crystal & case & theory & result \\
\hline
third transition state (TS3) in the aqueous hydrolysis of the Si-N bond of the Si(NH2)2(OH)-NHSiH3 cluster model of silicon nitride & 1 further explicit water, in pure water, associative path; at this point: H transfer & ωB97M-V/SMD//B3LYP-D4 & Si-N Wiberg bond order (bond to the leaving group) 0.41; intrinsic atomic orbital charge on the central Si 1.77 e; intrinsic atomic orbital charge on the leaving N -0.95 e \\
first intermediate in the aqueous cleavage of the Si-N bond of SiF2-NH in the ring SiF2NH(SiH2NH)3 (a cluster model of silicon nitride) by water & 3 further explicit waters, in pure water, associative path; at this point: adduct & ωB97M-V/SMD//B3LYP-D4 & Si-N Wiberg bond order (bond to the leaving group) 0.77; intrinsic atomic orbital charge on the central Si 1.87 e; intrinsic atomic orbital charge on the leaving N -1.19 e; Si-O Wiberg bond order (new bond) 0.40 \\
TS2 for F⁻-mediated Si–N bond cleavage of SiF3–NHSiH3 in water, a cluster model of Si₃N₄ & 6 further explicit waters, etchant at 1 mol/L, associative path; at this point: Si-O forms & ωB97M-V/SMD//B3LYP-D4 & Si-N Wiberg bond order (bond to the leaving group) 0.72; intrinsic atomic orbital charge on the central Si 1.96 e; intrinsic atomic orbital charge on the leaving N -1.19 e; Si-O Wiberg bond order (forming bond) 0.13 \\
the first intermediate in the aqueous cleavage of the Si-N bond of SiF3-NHSiH3 (a cluster model of silicon nitride) by OH⁻ & 2 further explicit waters, etchant at 1 mol/L, associative path; at this point: adduct & ωB97M-V/SMD//B3LYP-D4 & Si-N Wiberg bond order (bond to the leaving group) 0.73; intrinsic atomic orbital charge on the central Si 1.96 e; intrinsic atomic orbital charge on the leaving N -1.19 e; Si-O Wiberg bond order (new bond) 0.68 \\
third intermediate in the aqueous cleavage of the Si-N bond of Si(CH3)(NH2)2-NHSiH3 (a cluster model of SiCN) by HF with H3PO4 & 3 further explicit waters, etchant at 1 mol/L, its parts already together, associative path; at this point: adduct & ωB97M-V/SMD//B3LYP-D4 & Si-N Wiberg bond order (bond to the leaving group) 0.44; intrinsic atomic orbital charge on the central Si 1.69 e; intrinsic atomic orbital charge on the leaving N -0.92 e \\
first intermediate in the aqueous cleavage of the Si-N bond of Si(NH2)(OH)2-N(SiH3)2 (a cluster model of silicon nitride) by two HF & 3 further explicit waters, etchant at 1 mol/L, its parts already together, associative path; at this point: adduct & ωB97M-V/SMD//B3LYP-D4 & Si-N Wiberg bond order (bond to the leaving group) 0.71; intrinsic atomic orbital charge on the central Si 1.85 e; intrinsic atomic orbital charge on the leaving N -1.34 e; Si-F Wiberg bond order (new bond) 0.49 \\
intermediate in the aqueous cleavage of the Si-N bond of Si(OH)3-NHSiH3 (a cluster model of silicon nitride) by acid hydrolysis with H3O⁺ & 2 further explicit waters, etchant at 1 mol/L, associative path; at this point: adduct & ωB97M-V/SMD//B3LYP-D4 & Si-N Wiberg bond order (bond to the leaving group) 0.44; intrinsic atomic orbital charge on the central Si 1.87 e; intrinsic atomic orbital charge on the leaving N -0.94 e \\
the first transition state in the aqueous cleavage of the Si-N bond of SiF3-N(CH3)2 (a cluster model of SiCN) by H3PO4 & 3 further explicit waters, etchant at 1 mol/L, associative path; at this point: Si-O forms and 4 H transfers & ωB97M-V/SMD//B3LYP-D4 & Si-N Wiberg bond order (bond to the leaving group) 0.68; intrinsic atomic orbital charge on the central Si 2.09 e; intrinsic atomic orbital charge on the leaving N -0.64 e; Si-O Wiberg bond order (forming bond) 0.07 \\